Compound	Symmetry	Functional	Remark	Photon energy hν at the 1 per micron onset of direct absorption [eV]	Calculated onset energy in excess of the band gap Eg [eV]	Photon energy hν at the 10 per micron onset of direct absorption [eV]	Coefficient of direct absorption for 589 nm light [per μm]	Limiting efficiency of a 0.5-micrometre-thick solar cell based on the direct absorption spectrum [%]
LiAt	P63mc	r²SCAN shifted to the HSE06 gap+SOC	-	3.23	0.02	4.44	0.00	2.5
RbNa2H3	#71	r²SCAN shifted to the HSE06 gap	-	4.19	0.14	4.90	0.00	0.0
Li2Fe(CO3)2	#14	r²SCAN+U shifted to the HSE06 gap	-	5.67	1.42	6.59	0.00	0.0
Ho2Si2O7	#62	r²SCAN shifted to the HSE06 gap	4f levels left out	7.58	0.64	8.22	0.00	0.0
BaH2Te2O8	#14	r²SCAN shifted to the HSE06 gap	-	4.58	0.27	5.37	0.00	0.0
Sn3PS4F3	#146	r²SCAN shifted to the HSE06 gap	-	3.42	0.25	4.00	0.00	1.4
CsRbB2Br8	#147	r²SCAN+rVV10 shifted to the HSE06 gap	-	6.20	0.23	6.32	0.00	0.0
Yb(SeO3)Cl	#62	r²SCAN shifted to the HSE06 gap	-	4.10	0.02	4.20	0.00	0.0
FrNiFeF6	#74	r²SCAN+U shifted to the HSE06 gap	-	4.21	0.81	5.85	0.00	0.5
SrAl2TiO6	#15	r²SCAN shifted to the HSE06 gap	-	5.90	0.10	6.24	0.00	0.0
RaBe2Si2O7	Pmn21	r²SCAN shifted to the HSE06 gap	-	7.83	0.54	8.64	0.00	0.0
Cs3BaSr2Cl9	#164	r²SCAN+rVV10 shifted to the HSE06 gap	-	6.43	0.21	7.28	0.00	0.0